DFT results

Crystal & Symmetry & Case & Functional & Mean outward displacement of first-shell atoms from the defect site [Å] & Displacement d$_{max}$ of the most displaced host atom [Å] \\
\hline
tetragonal germanium (Ge) & P4$_3$2$_1$2 & neutral vacancy (site 1 of 2), 24-atom cell & PBE & 0.255 & 0.770 \\
hexagonal Mg$_2$LaTe$_3$F & P$\bar{6}$m2 & neutral vacant fluorine site, under +1.6% of biaxial strain in the (0001) plane (on the ordered crystal's own axes), 28-atom cell & PBEsol & 0.104 & 0.104 \\
monoclinic Ag$_2$CeYSe$_4$ & C2/m & neutral vacant selenium site (next to 3 Ag, 1 Ce and 2 Y), 32-atom cell & PBEsol & -0.537 & 1.434 \\
cubic Sr$_{11}$In$_3$Al$_4$ & Fm$\bar{3}$m & neutral vacant strontium site (14-fold site), 36-atom cell & PBEsol & 0.019 & 0.207 \\
Ti2CN & P-3m1 & neutral N vacancy (site 2 of 2), 48-atom cell & PBEsol & 0.074 & 0.075 \\
trigonal ordered SbTe$_{0.5}$Se$_{0.5}$ & P3m1 & neutral vacant selenium site (site 3 of 3), 36-atom cell & PBE+D3(BJ) & -0.159 & 0.353 \\
trigonal HfTa$_2$C$_3$ & P$\bar{3}$m1 & neutral antisite tantalum on the hafnium sublattice, 24-atom cell & PBEsol & -0.030 & 0.033 \\
tetragonal Ga$_4$Al$_2$P$_3$Sb$_3$ & P$\bar{4}$m2 & neutral vacant gallium site (site 1 of 2), 24-atom cell & PBE & -0.351 & 0.889 \\
orthorhombic ordered Si$_{0.5}$Ge$_{0.5}$ & Imm2 & neutral vacant silicon site (site 4 of 5), 30-atom cell & PBEsol & -0.259 & 0.322 \\
trigonal NbW$_3$S$_7$Se & P3m1 & neutral antisite sulfur on the tungsten sublattice (site 3 of 3), 36-atom cell & r²SCAN+D3(BJ) & 0.066 & 0.114 \\
trigonal CaZn$_5$O$_6$ & P3m1 & neutral vacant zinc site (site 3 of 5), 36-atom cell & PBEsol & 0.562 & 1.216 \\
rhombohedral ScNbC$_2$ & R$\bar{3}$m & neutral vacant scandium site, under +1% of biaxial strain in the (0001) plane ({111} on the underlying cubic axes), 28-atom cell & PBEsol & 0.062 & 0.065 \\
CdSiH6 & R-3 & neutral Si vacancy, 32-atom cell & PBE & 0.265 & 0.280 \\
SnGeSSe3 & Pm & neutral Sn-on-Ge antisite (next to 1 S and 5 Se), 24-atom cell & PBE+D3(BJ) & 0.091 & 0.104 \\
tetragonal KZnBi & P4/nmm & neutral antisite bismuth on the zinc sublattice, 24-atom cell & r2SCAN & 0.204 & 0.213 \\
antifluorite magnesium germanide & Fm$\bar{3}$m & neutral vacant magnesium site, 24-atom cell & r2SCAN & 0.044 & 0.132 \\
rhombohedral Sc$_2$GaAlO$_6$ & R3 & neutral vacant oxygen site (site 2 of 2), 40-atom cell & r2SCAN & -0.006 & 0.215 \\
2H-WSe2 & P63/mmc & neutral W vacancy, under +0.8% of biaxial strain in the (0001) plane, 24-atom cell & PBE+D3(BJ) & -0.024 & 0.066 \\
luzonite-type In3GaAs4 & P-43m & neutral Ga-on-As antisite, 32-atom cell & LDA & -0.028 & 0.062 \\
monoclinic ordered Hf$_{0.25}$Ti$_{0.75}$N & C2/m & neutral antisite hafnium on the titanium sublattice (site 1 of 2), 32-atom cell & PBEsol & 0.038 & 0.046 \\
hexagonal Au$_2$InGa$_2$ & P6$_3$/mmc & neutral antisite gold on the indium sublattice, 30-atom cell & r2SCAN & -0.010 & 0.042 \\
orthorhombic titanium monosilicide (TiSi) & Cmmm & neutral antisite silicon on the titanium sublattice, 32-atom cell & PBEsol & -0.023 & 0.206 \\
trigonal TaWMoP$_3$ & P3m1 & neutral vacant molybdenum site, 24-atom cell & LDA & -0.080 & 0.087 \\
orthorhombic Ba$_2$ZrTiO$_6$ & Amm2 & neutral antisite zirconium on the barium sublattice, 30-atom cell & PBEsol & -0.046 & 0.464 \\